tetragonal Al₄InTi₅ (space group P4/mmm, #123) by PET-MAD-S 1.6 (machine-learned potential) => Voigt–Reuss–Hill shear modulus 66.19 GPa, Hill-averaged Young's modulus 165.1 GPa, C11 206.3 GPa, C12 38.25 GPa, C13 83.25 GPa, C33 158.7 GPa
AgGaS2 (space group Cc) by DFT (r2SCAN) => Voigt–Reuss–Hill shear modulus 20.11 GPa, Hill-averaged Young's modulus 54.96 GPa, polycrystalline Poisson's ratio ν (Hill average) 0.367, longitudinal wave speed cL in a polycrystal 4.526 km/s, transverse wave speed cT in a polycrystalline solid 2.076 km/s, elastic Debye temperature θD 250.4 K [experiment: AgGaS2 (I-42d): shear modulus = 19 GPa, Young's modulus = 52 GPa, Poisson's ratio = 0.37, Debye temperature = 255 K (single crystal)]
rhombohedral VNa₃S₃Se (space group R3m, #160) by MACE-MPA-0 (machine-learned potential) => Voigt–Reuss–Hill shear modulus 3.58 GPa, Hill-averaged Young's modulus 9.52 GPa, C11 13.55 GPa, C12 5.97 GPa, C13 8.10 GPa, C33 12.23 GPa
tetragonal Al₂NbCu (space group P4/mmm, #123) by PET-OMat-S (machine-learned potential) => Voigt–Reuss–Hill shear modulus 84.05 GPa, Hill-averaged Young's modulus 208.5 GPa, C11 232.1 GPa, C12 89.84 GPa, C13 84.54 GPa, C33 222.6 GPa
tetragonal GaAg₂Ca₃ (space group P4/mmm, #123) by MACE-MPA-0 (machine-learned potential) => Voigt–Reuss–Hill shear modulus 20.80 GPa, Hill-averaged Young's modulus 51.69 GPa, C11 56.50 GPa, C12 20.93 GPa, C13 23.64 GPa, C33 51.82 GPa
orthorhombic BiIrTe (space group Pca2₁, #29) by DFT-PBEsol => Voigt–Reuss–Hill shear modulus 71.03 GPa, Hill-averaged Young's modulus 179.2 GPa, polycrystalline Poisson's ratio ν (Hill average) 0.262, longitudinal wave speed cL in a polycrystal 4.168 km/s, transverse wave speed cT in a polycrystalline solid 2.368 km/s
trigonal Ga₄B₂As₃Sb₃ (space group P3m1, #156) by MACE-MPA-0 (machine-learned potential) => Voigt–Reuss–Hill shear modulus 23.22 GPa, Hill-averaged Young's modulus 61.71 GPa, C11 80.30 GPa, C12 40.62 GPa, C13 45.32 GPa, C33 133.3 GPa
SrO (space group P63/mmc) by DFT (r2SCAN) => Voigt–Reuss–Hill shear modulus 25.86 GPa, Hill-averaged Young's modulus 69.61 GPa, C11 98.68 GPa, C12 79.39 GPa, C13 40.17 GPa [experiment: SrO (Fm-3m): shear modulus = 58.7 GPa, Young's modulus = 142.3 GPa (300 K, Hill average of single-crystal elastic constants)]
SrAlInSnO6 (space group R3) by SevenNet-l3i5 (machine-learned potential) => Voigt–Reuss–Hill shear modulus 59.27 GPa, Hill-averaged Young's modulus 155.0 GPa, C11 250.9 GPa, C12 116.2 GPa, C13 70.57 GPa, C33 209.4 GPa
monoclinic SnZnLi₂Se₂Te₂ (space group C2, #5) by PET-OMat-S (machine-learned potential) => Voigt–Reuss–Hill shear modulus 14.50 GPa, Hill-averaged Young's modulus 37.53 GPa, polycrystalline Poisson's ratio ν (Hill average) 0.294, longitudinal wave speed cL in a polycrystal 3.330 km/s, transverse wave speed cT in a polycrystalline solid 1.800 km/s, elastic Debye temperature θD 196.2 K
tetragonal Mg₄CuIr (space group P4/mmm, #123) by PET-OMAD-S (machine-learned potential) => Voigt–Reuss–Hill shear modulus 28.63 GPa, Hill-averaged Young's modulus 74.55 GPa, C11 106.6 GPa, C12 51.32 GPa, C13 38.49 GPa, C33 97.16 GPa
cubic Ir₇Rh (space group Fm-3m, #225) by PET-OMat-S (machine-learned potential) => Voigt–Reuss–Hill shear modulus 203.5 GPa, Hill-averaged Young's modulus 504.7 GPa, C11 536.8 GPa, C12 216.7 GPa, C44 239.0 GPa, polycrystalline Poisson's ratio ν (Hill average) 0.240